Computed values

Compound  Space group  Theory  V/N [A^3/atom]
SnGeSi2O8  P-1  rigid-ion Morse (force field)  9.5